When the (10-10) surface of Ca3ZnAl3Sn2 (P-62m) (6.3 Å film) is calculated with r²SCAN+SOC, the DOS near E_F (about ±0.2 eV) is 0.585 states/eV per atom.

When the (11-20) surface plane of rhombohedral YHfP2 (yttrium hafnium phosphide) (R-3m) (film thickness 3.8 Å) is calculated with DFT-PBEsol (remark: doubtful), the DOS near E_F (about ±0.2 eV) is 0.495 states/eV per atom.

When the (110) surface plane of tetragonal Ti2NbSb (titanium niobium antimonide) (P4/mmm) (film thickness 7.3 Å) is calculated with DFT-r2SCAN, the DOS near E_F (about ±0.2 eV) is 1.145 states/eV per atom.

We ran DFT-HSE06 on the (100) surface of LaPd5Al2 (I4/mmm) (8.3 Å film) and found that its DOS near E_F (about ±0.2 eV) is 0.405 states/eV per atom.

When orthorhombic Mo-Pt compound MoPt3 (Pmmm) is calculated with DFT-HSE06, the DOS near E_F (about ±0.2 eV) is 0.531 states/eV per atom and the mean Fermi speed is 7.049 10⁵ m/s.

We ran DFT-r2SCAN on the (11-20) surface plane of rhombohedral La2GaTe (lanthanum gallium telluride) (R-3m) (film thickness 10.8 Å) and found that its DOS near E_F (about ±0.2 eV) is 0.629 states/eV per atom.

When the (010) surface plane of monoclinic Sn5BiSe6 (tin bismuth selenide) (C2/m) (film thickness 12.4 Å) is calculated with DFT-r2SCAN, the DOS near E_F (about ±0.2 eV) is 0.300 states/eV per atom.

We ran DFT-r2SCAN on the (11-20) surface of Ni3Au2CuSn6 (P-31m) (7.0 Å film) and found that its DOS near E_F (about ±0.2 eV) is 0.530 states/eV per atom.

We ran DFT-HSE06 on the (001) tetragonal Ta-Au compound Ta3Au2 surface (I4/mmm) (film thickness 22.8 Å) and found that its DOS near E_F (about ±0.2 eV) is 0.568 states/eV per atom.

We ran DFT-HSE06 on the (110) tetragonal Ti-Mo-Cu compound Ti2MoCu surface (P4/mmm) (film thickness 6.7 Å) and found that its DOS near E_F (about ±0.2 eV) is 0.634 states/eV per atom.

We ran DFT-HSE06 on a thin (010)-oriented layer of Sr-Ag-In compound SrAg2In5 (~12 Å thick, indexed on the ordered crystal's axes) and found that its DOS near E_F (about ±0.2 eV) is 0.325 states/eV per atom.

We ran DFT-r2SCAN on a thin (001)-oriented layer of La-Ru-Sn compound LaRuSn (around 10 Å in thickness, indices relative to the ordered structure's axes, outermost La exchanged for Ce) and found that its DOS near E_F (about ±0.2 eV) is 0.870 states/eV per atom.

We ran DFT (LDA) on a thin (110)-oriented layer of Sr-Zn-Sn compound Sr3Zn2Sn4 (around 9 Å in thickness, indices relative to the ordered structure's axes, outermost Sn exchanged for Ge) and found that its DOS near E_F (about ±0.2 eV) is 0.425 states/eV per atom.

When monoclinic ordered ZrS0.5Se0.5Te (Pm) is calculated with r²SCAN+D3(BJ), the DOS near E_F (about ±0.2 eV) is 0.108 states/eV per atom.

When Ca2ScPd3 (P4/mmm) is calculated with DFT-HSE06, the DOS near E_F (about ±0.2 eV) is 0.438 states/eV per atom.

When the (110) surface of Ba4CaAg (P4/mmm) (8.7 Å film) is calculated with DFT-PBEsol, the DOS near E_F (about ±0.2 eV) is 1.431 states/eV per atom.

We ran DFT-PBEsol on Mg2RhAu (P4/mmm) and found that its DOS near E_F (about ±0.2 eV) is 0.293 states/eV per atom, its mean Fermi speed is 6.469 10⁵ m/s, its Hill shear modulus is 48.44 GPa, its E_VRH is 126.9 GPa, its elastic stiffness c11 is 141.0 GPa and its elastic stiffness c12 is 104.7 GPa.

We ran DFT-HSE06 on InGa3N3As (Cm) and found that its DOS near E_F (about ±0.2 eV) is 0.032 states/eV per atom.

We ran DFT (LDA) on the (010) orthorhombic Ta-Rh compound TaRh2 surface (Cmmm) (film thickness 11.9 Å) and found that its DOS near E_F (about ±0.2 eV) is 0.591 states/eV per atom.

When the (110) surface of Hf4FeSi (P4/mcc) (9.0 Å film) is calculated with mBEEF, the DOS near E_F (about ±0.2 eV) is 0.941 states/eV per atom.

When the (110) cubic Nb-Cr compound Nb3Cr surface (Fm-3m) (film thickness 11.2 Å) is calculated with DFT-HSE06, the DOS near E_F (about ±0.2 eV) is 0.946 states/eV per atom.

We ran DFT (LDA) on the (100) surface of SrAuP (I-4m2) (8.6 Å film) and found that its DOS near E_F (about ±0.2 eV) is 0.449 states/eV per atom.

When the (001) surface plane of orthorhombic Ti2TaGe6 (titanium tantalum germanide) (C222) (film thickness 6.7 Å) is calculated with rev-vdW-DF2, the DOS near E_F (about ±0.2 eV) is 0.970 states/eV per atom.

When the (10-10) surface plane of hexagonal Hf2ZnC (hafnium zinc carbide) (P63/mmc) (film thickness 8.4 Å) is calculated with DFT-PBEsol, the DOS near E_F (about ±0.2 eV) is 0.691 states/eV per atom.